compound & space group & functional & absorption of a small sphere in water (400 to 700 nm) [μm²/μm³] & absorption of a small sphere in water (700 to 1350 nm) [μm²/μm³] \\
\hline
YbRhAl & Pnma & r2SCAN meta-GGA & 17 & 4.9 \\